Calculated properties

Crystal, Space group, Case, Theory, Remark, Result
crystalline InGaZnO4 (R3m) containing 4.9×10²⁰ cm⁻³ of substitutional H on 1% of the O positions, -, "Ga and Zn separated into different layers, periodic neutral dopants, 1Ga+3Zn neighbor site, undoped r2SCAN lattice parameters, w/o SOC", TASK on r²SCAN geometries, not checked against measurements, "valence-band shift ΔEv relative to the undoped crystal, aligned at the host cores -0.031 eV; unfolded spectral weight of the valence band maximum 89 %; VBM weight on H 0.0 %; conduction-band shift ΔEc relative to the undoped crystal, aligned at the host cores 0.023 eV; conduction-band-edge spectral weight after doping 98 %; CBM weight on H 0.6 %"
a-Ga-Zn-O (cation ratio Ga:Zn = 1:2), -, "O atom (bonded to 3 Zn; 3.43 Å from the defect) at an O vacancy (charge 0; the missing O was bonded to 1 Ga and 3 Zn; nearest metals Zn at 1.5 Å, Ga at 1.7 Å, Zn at 2.2 Å, Zn at 2.2 Å and Zn at 3.3 Å)", HSE06 on r²SCAN geometries, such values missed their lab check; a learned potential made the glass, ¹⁷O quadrupole coupling constant (C_Q) 5.40 MHz
one antimony atom adsorbed on the bare (001) face of β-phase Mo2N, -, -, r²SCAN+rVV10, this method missed its lab check on barriers; the slab's magnetism may be an artefact, lowest hopping diffusion barrier 1.811 eV
wurtzite GaN, P63mc, "Pd on Ga's site, charge 0, spin 3/2, about C3v symmetry", PBEsol on HSE06 geometries, -, total gallium spin population 0.13 electrons; total nitrogen spin population 1.57 electrons; total palladium spin population 1.31 electrons
"HfO2(-111) (monoclinic, hydroxylated, 2.3 terminal OH + 2.3 bridging OH + 2.3 H2O per nm²)", -, "surface O atom (bonded to H and Hf; accepting an H bond from N, donating an H bond to O; level with the adsorbate-free surface's top heavy atom) beside reacted Zr(NMe2)4 (turned into C8H26N4Zr (with H2 from the slab, on O)), 0.76 nm⁻² coverage", r²SCAN on r²SCAN+rVV10 geometries, other products may be lower, "Bader charge on O in the ground state -1.30 e; O Bader charge (core-hole state, incl. hole charge) -0.83 e"
2H-WSe2 (P63/mmc) substitutionally doped with oxygen to 3.2×10²⁰ cm⁻³ (1% of the selenium sites), -, "periodically doped bulk layered solid, neutral dopants, cell held at the pristine r2SCAN+rVV10 size and shape, no spin-orbit interaction", r²SCAN on r²SCAN+rVV10 geometries, the same calculation in HSE06 missed its lab check, calculated doped-minus-undoped band gap difference using the host-like band edges -0.003 eV
a-In-Zn-O (cation ratio In:Zn = 1:5), -, "O atom (bonded to 1 In and 3 Zn; 2.72 Å from the defect) at an O vacancy holding one H (charge -1; as H on metal; the missing O was bonded to 2 In and 2 Zn; nearest metals Zn at 1.8 Å, Zn at 2.0 Å, In at 2.3 Å, In at 2.7 Å and Zn at 3.4 Å)", HSE06 on r²SCAN geometries, "such values missed their lab check; a learned potential made the glass; it may ionize in a larger cell; metals trap two of the electrons, and in HSE06 such forms are almost never as stable as charge +1", ¹⁷O quadrupole coupling constant (C_Q) 2.69 MHz
layered hexagonal (held flat) AlN with Zn on 16.7% of the cation sites and Zr on 16.7% of the cation sites, -, "clamped to the wurtzite phase's (0001) plane at +1% biaxial strain, one quasi-random Al32Zn8Zr8N48 cell", HSE06 on r²SCAN+rVV10 geometries, not checked against measurements, energy relative to the wurtzite film 252.3 meV per formula unit
intergranular diffusion of Cu along the Σ5 (310)[001] symmetrical tilt boundary in fcc Ir, -, -, GGA-PBEsol, the same calculation in r2SCAN missed its lab check, "energy of Cu in the substitutional position above its ground-state configuration there 0.00 eV; relative energy of the substitutional Cu–vacancy pair on Ir sites, referenced to the most stable Cu state there 1.55 eV; energy of interstitial or interstitialcy Cu above the most favourable Cu configuration there 0.48 eV"
Ar at the Σ5 (001) twist GB in bcc Mo, -, 1 solute atom per 0.99 nm², GGA-PBEsol, only its sign in r2SCAN was checked against measurements, "Rice-Wang change in cleavage work per impurity atom (negative when embrittling), impurity at its minimum-energy site on either cleaved surface -6.65 eV"
AlN(0001) slab with three F adatoms per four first-layer Al atoms, -, "surface Al atom (bonded to 3 N, and to Cl of the adsorbate; 1.7 Å below the adsorbate-free surface's top heavy atom) beside reacted SiH2Cl2 (split into ClH2Si (on Al and F) and Cl (on Al)), 1.00 nm⁻² coverage", HSE06 ΔSCF on r²SCAN+rVV10 geometries, "its lab check passed, but had no case like this; the slab has an unscreened polarization field; the slab's own field lowers the top's lines by roughly 0.55 eV against the substrate's; other products may be lower", EB(Al 2p3/2) − EB(substrate Al 2p3/2) -0.19 eV
formation of Hf(N(CH3)2)2* and (Cp)* from Hf(N(CH3)2)2(Cp)* on HfN(100) terminated by both Hf and N atoms, -, -, harmonic transition-state theory on optB88-vdW//rev-vdW-DF2, "the same calculation in rev-vdW-DF2 missed its lab check on barriers; the barrier may be too low, as DFT didn't follow the whole path; a much lower path may exist; DFT didn't follow the whole path", "log10 of the rate constant of the forward reaction in s⁻¹ at 200 °C 1.6; log10 of the rate constant of the forward reaction in s⁻¹ at 300 °C 3.7; log10 of the rate constant of the forward reaction in s⁻¹ at 400 °C 5.1; 300 °C reverse rate constant per site at unit coverages, log10(k/s⁻¹) 2.1"
corundum-type Ga2O3, -, "V_O, charge state +2", PBEsol (partly with r²SCAN force constants) + T-matrix, not checked against measurements; the defect's scattering is probably a little low; a charged defect's resonance can depend on the cell's size; the change in the bonds probably reaches beyond the atoms calculated; a lower structure may have been missed; this charge state may not be the stable one, "f_res,min from the phonon scattering phase shifts, sharp or broad resonance 3.3 THz"
amorphous In-Ga-Zn-O (In:Ga:Zn = 1:4:1), -, "H atom (neighbours Ga at 1.58 Å (which has 4 O), Ga at 1.92 Å (5 O); nearest O at 2.30 and 2.50 Å) at an O vacancy holding one H (charge -1; as H on metal; the missing O was bonded to 2 Ga; nearest metals Ga at 1.9 Å, Ga at 2.3 Å, Zn at 2.6 Å, Ga at 2.9 Å and Zn at 3.0 Å)", HSE06 on r²SCAN geometries, "such values missed their lab check, which had only other elements; a learned potential made the glass; metals trap two of the electrons, and in HSE06 such forms are almost never as stable as charge +1", C_Q (e²qQ/h) of ²H 0.090 MHz; asymmetry parameter η of the electric field gradient tensor 0.15
α-Al2O3, -, "Fe interstitial defect, minimum-energy configuration at every charge state", DD-r²SCAN, the spin is unsure; not checked against measurements, (1+/2+) double donor level above the valence band 5.77 eV; pressure coefficient of the (+2/+1) transition level relative to the valence band maximum 5 meV/GPa; rate of change with pressure of EC − ET for the (+2/+1) level 45 meV/GPa
"cluster-model (Si10, H-capped, (100)-like) edge SiHF-Si bond under oxidation by peracetic acid (PAA) with HF in aqueous solution", -, "nonconcerted oxidation, 3 additional explicit H₂O, 1 M preformed etchant complex", LC-ωPBE-D3(BJ)/SMD//B3LYP-D4, "this method missed its lab check; in ωB97M-V/SMD it lies below a neighboring minimum, so is no barrier from that side", "ΔG_TS1 referenced to the separate reactants (Si–O bond making and H transfer, T = 25 °C) 41.7 kJ mol⁻¹"